DFT results

Hf5ScC6, (010) surface slab, ~10 Å slab cut parallel to {110} of the cubic parent structure, with Zr occupying the outermost Hf sites | HSE | calculated band-gap energy: 0.00 eV
ZnNi2Mn [No. 123], neutral missing Mn atom, periodic cell with 32 atoms | GGA-PBEsol (remark: doubtful: it relaxed to a cell whose proportions differ from the given one's by over 8%) | electronic density of states near the Fermi level (within about 0.4 eV): 0.472 states/eV per atom | spin polarization near EF: -2.15 % | total spin moment per cell: 32.87 μB | largest on-site spin moment: 3.471 μB
hexagonal RhB | DFT-LDA (remark: doubtful: it includes the strain energy of another functional's geometry) | formation energy from the elements: -0.38 eV atom⁻¹
VZr2Hf3N6 [No. 99], neutral missing vanadium atom, 48-site supercell, all Δμ = 0 relative to the elemental phases | GGA-PBEsol (remark: not the ground state) | ΔEf: 0.57 eV